First-principles data

Formula  Case  Method  Remark  Result
SrTiO3 (perovskite, 8 f.u. cell, 6 La in place of Sr, 6 Al in place of Ti)  one quasi-random cell, stress-free, space group Ama2, pseudocubic axes a ≤ b ≤ c  DFT (PBEsol)  the same calculation in r2SCAN+rVV10 missed its lab check; omits the quantum motion that keeps real SrTiO3 non-polar  frequency of the soft mode polarized along a 160 cm^-1; frequency of the b-polarised soft phonon 161 cm^-1; c-axis soft-mode frequency 161 cm^-1; relative contribution of the soft mode to the lattice dielectric constant along a 0.53; ratio of the soft-mode dielectric strength to the ionic permittivity along b 0.28; soft-mode fraction of the ionic dielectric tensor component ε_ion,cc 0.28
amorphous InGaZnO4 of low density (4.75 g/cm³)  O atom (bonded to 2 Ga and 1 Zn at 1.83 to 1.92 Å), defect-free, quenched sample 5  DFT (r2SCAN)  such values missed their lab check; a learned potential made the glass  ¹⁷O QCC (C_Q) 5.45 MHz; asymmetry parameter of the nuclear quadrupole interaction 0.40
gaseous MnH(CO)⁺  sextet, cation of: carbonylhydridomanganese  ωB97X-D3(BJ)  -  R_Mn–H 1.614 Å; R_Mn–C 2.338 Å; θ(C–Mn–H) 179 °
W_3 cluster on α-cristobalite SiO2(101) functionalized with F at 4.9 per nm²  minimum-energy piled-up or vertical arrangement  r2SCAN+rVV10  -  shortest W-W distance in the cluster 2.26 Å; d_min(O_surf) 2.46 Å; net Bader charge of the cluster 0.15 e; net Hirshfeld spin moment of the cluster 0.0 μ_B; metal–support adhesion energy of the whole cluster, with the free cluster held in its adsorbed shape (positive if bound) 0.60 eV
gaseous MoOClI  name: chloroiodooxomolybdenum  ωB97M-V//ωB97X-D3(BJ)  -  multiplicity of the most stable spin state 3
a shorted capacitor of polar (Pca21) HfO2 (111) between N-ended MoN(0001) electrodes  6 cation planes thick, NiAs-type MoN strained to fit the film, abrupt single-domain model, polarization counted from cubic fluorite  RPBE on r2SCAN+rVV10 geometries  the same calculation in HSE06 missed its lab check; the electrode is strained by up to 5.9%; an electrode reconstructed  electron Schottky barrier height with polarization pointing away from the interface 3.11 eV; Φn (P pointing toward the interface) 2.92 eV; hole barrier height for polarization directed away from the interface 1.40 eV; EF − EV at the interface that the polarisation points towards 1.60 eV
free-standing (110) slab of tetragonal (P42/nmc) ZrO2 with 8 cation layers  bare slab, lateral cell dimensions optimized, areas based on the original cut, indices in the 3.6 × 3.6 × 5.2 Å basis  r2SCAN+rVV10  not checked against measurements  mean effective coordination number CN_eff for cation plane 1 from the top surface and its counterpart from the bottom surface 4.8; mean effective coordination number CN_eff for cation plane 2 from the top surface and its counterpart from the bottom surface 6.3; mean effective coordination number CN_eff for cation plane 3 from the top surface and its counterpart from the bottom surface 6.95; mean effective coordination number CN_eff for cation plane 4 from the top surface and its counterpart from the bottom surface 7.0
amorphous indium gallium zinc oxide with an atomic ratio of In:Ga:Zn = 3:1:2  O atom (bonded to 3 Ga; 3.04 Å from the defect) at interstitial H (charge -1; as a hydroxyl; nearest metals Ga at 2.5 Å, In at 2.8 Å, Zn at 2.8 Å, Zn at 3.2 Å and Ga at 3.3 Å)  LAK on r2SCAN geometries  such values missed their lab check; a learned potential made the glass; it may ionize in a larger cell; metals trap two of the electrons, and in HSE06 such forms are almost never as stable as charge +1  ¹⁷O QCC (C_Q) 5.66 MHz